crystal  case  method  remark  segregation energy from a substitutional site in bulk MoSi2 (negative if bound) (most stable site) [eV]
Al substituting for Mo at the coincidence interface of tetragonal MoSi2(110) with Ti-terminated TiN(111)  one solute atom per 0.71 nm², matched at 4:9 surface cells, rotated by 0.1°, TiN strained by 0.9% and 0.6%  PBEsol  not checked against measurements; an idealized interface, with no sites tried inside the TiN  -2.00